Simulation summary

As measured, unstrained AlN (wurtzite, P63mc) has a band gap of 6.0 eV (300 K).
Task: estimate the DD-r2SCANH result for AlN (uniaxial strain ε = +1% along [0001]).
Answer: calculated E_gap 6.67 eV

Task: estimate the HSE06 result for K3TaSeTe3 (R3m).
Answer: E_f -0.99 eV per atom

Task: estimate the PBEsol result for NaHSe (C2).
Answer: electron band mass 0.36 m_0

Task: estimate the r2SCAN result for LiCuGa2Se4 (I-42m).
Answer: electron band mass 0.15 m_0

Task: estimate the MS0 result for MgSc2In (Cmcm).
Answer: atomic volume 22.5 A^3/atom

Q: What does MACE-MPA-0 (machine-learned potential) give for MgSnTeO6 (P312)?
A: The C44 is 41.43 GPa, the VRH Poisson's ratio is 0.292, the longitudinal wave speed c_L in a polycrystal is 5.793 km/s, the speed of sound (shear waves, polycrystal) is 3.137 km/s and the Debye temperature Θ_D from the average sound velocity is 452.3 K.

Task: estimate the HSE06 result for MoZn2Ga (P4/mmm).
Answer: E_f -0.02 eV per atom

Q: What does LDA give for Sc2HfIr2 (P-3m1)?
A: The softest optical mode frequency at q = 0 (negative if unstable) is 126.7 cm⁻¹.

Q: What does r2SCAN give for InAl2NAs2 (P3m1) (-0.5% (0001) biaxial strain)?
A: The strain perpendicular to the (0001) plane is 0.249 %.

Task: estimate the PBEsol result for LaSeO3F (P-1).
Answer: speed of sound (shear waves, polycrystal) 1.873 km/s and Debye temperature Θ_D from the average sound velocity 233.9 K

Task: estimate the AM05+U result for Bi2VSbO8 (I-4) (at p = 20 GPa).
Answer: atomic volume 11.7 A^3/atom

Task: estimate the r2SCAN result for LiInSb (P-3m1).
Answer: D_calc 4.861 g/cc, average nearest-neighbor distance ⟨d_NN⟩ 2.833 angstrom, lattice constant a 4.552 angstrom, cell length c 9.273 angstrom and average of the 7 shortest interatomic distances from the Sb site 2.879 angstrom